Simulation summary

compound & symmetry & system & method & remark & result \\
\hline
Hf$_{3}$V$_{2}$N$_{5}$ & Immm & - & DFT-LDA & - & N(E) within ~0.2 eV of E$_{F}$ 0.591 states/eV per atom \\
GeSi$_{2}$N$_{4}$ & Imma & -1.6% biaxial strain in the (001) plane & GGA-PBE & doubtful & strain energy 7.801 meV/atom \\
Sc$_{2}$InGaN$_{4}$ & Cmmm & - & SevenNet-l3i5 (machine-learned potential) & - & bulk modulus B$_{0}$ 186 GPa \\
Al$_{4}$PAs$_{3}$ & P$\bar{4}$3m & - & GGA-PBEsol & - & V/N 22.2 Å³/atom \\
AlSc$_{2}$N$_{3}$ & Immm & +1% uniaxial strain along [001], other dimensions held & GGA-PBE & - & average nearest-neighbour interatomic distance 2.150 angstrom; distance from scandium to the closest atom in its first coordination shell 2.185 angstrom; maximum distance from Sc to its first-shell neighbors 2.272 angstrom \\
CdMnSeTe & Cm & - & GGA-PBEsol & - & formation energy per atom -0.27 eV/atom \\
KBiF4 & R-3m & - & r²SCAN & - & lattice parameter along the a axis 4.134 angstrom; lattice parameter c 20.74 angstrom; ρ$_{calc}$ 5.258 g/cm3; average nearest-neighbour interatomic distance 2.378 angstrom \\
InGa$_{2}$As$_{3}$ & Imm2 & at 1.5 GPa & GGA-PBEsol & - & maximum distance from Ga to its first-shell neighbors 2.451 angstrom; ΔV/V$_{0}$ -2.224 % \\
W3CrN4 & P3m1 & - & PET-OMat-S (machine-learned potential) & - & elastic stiffness c11 315.6 GPa; elastic stiffness c12 198.5 GPa; elastic stiffness c13 232.8 GPa; elastic stiffness c33 486.4 GPa; elastic stiffness c44 -10.95 GPa \\
Sn$_{2}$ZrS$_{6}$ & P$\bar{3}$m1 & - & PBE+D3(BJ) & - & lowest zone-centre optic mode frequency (negative when imaginary) 22.42 cm-1; one-third of the trace of the high-frequency dielectric tensor 8.632; orientationally averaged refractive index in the long-wavelength limit 2.938 \\
PtSTe & - & sheet & GGA-PBE & doubtful & electron affinity (EA) 3.20 eV \\
Mo6NiS8 & R-3 & at 8 GPa & GGA-PBEsol & - & ΔV/V$_{0}$ -7.108 % \\